single-silanol-terminated (101) surface of α-cristobalite SiO2 with a hydroxyl density of 4.9 nm⁻², etch step (*O)3Si(CH3) + HCl(g) → (*O)2SiCl(CH3) + *OH (HCl breaking the Si-O back bond), simulation cell of 1.63 nm² by r2SCAN+rVV10 => Si-Cl distance at the transition state (a bond that the reaction forms) 2.70 Å, O-H distance at the transition state (a bond that the reaction forms) 0.99 Å, scissile Cl–H bond length in the transition structure 2.10 Å, scissile Si–O bond length in the transition structure 1.90 Å
slab of Si(111) whose top-layer atoms are each capped with one H, etch step (*Si)SiI3 + HCl(g) → *SiH + SiI3Cl(g) (HCl breaking the last Si-Si back bond), simulation cell of 1.15 nm² by r2SCAN+rVV10 => Si-Cl distance at the transition state (a bond that the reaction forms) 2.67 Å, Si-H distance at the transition state (a bond that the reaction forms) 1.85 Å, scissile Cl–H bond length in the transition structure 1.76 Å, TS bond distance of the Si–Si bond cleaved in the reaction 2.90 Å, lower bound on the imaginary frequency of the transition state 873 cm^-1
Si0.5Ge0.5(100)-(2×1), with one Cl on each dimer atom, etch step (*Si)SiCl3 + HCl(g) → *SiH + SiCl4(g) (HCl breaking the last Si-Si back bond; once the site has reacted with 2 Cl2), 1.22 nm² cell by r2SCAN+rVV10 (remark: includes the strain of a crowded layer; one random arrangement of the alloy; other bonds change too; the saddle covers only a later part of the step) => Si-Cl separation at the saddle point (bond formed in the reaction) 2.78 Å, Si-H separation at the saddle point (bond formed in the reaction) 1.68 Å, Cl-H separation at the saddle point (bond broken in the reaction) 1.68 Å, Si-Si distance at the transition state, a bond that the reaction breaks 5.23 Å, lower bound on the imaginary frequency of the transition state 546 cm^-1